Computed values

At the DD-RSH-CAM+SOC level, Bi2Sr3Se4Te2 [R-3m] (at the lattice parameters of Sr3Bi2S4Te2) shows a calculated band gap of 0.33 eV.

At the PET-OMat-S (machine-learned potential) level, NbTaCr2C4 [Imma] (Imma ordered phase, 62% dissimilar pairs) (remark: not the ground state) shows a formation enthalpy of -0.14 eV atom⁻¹.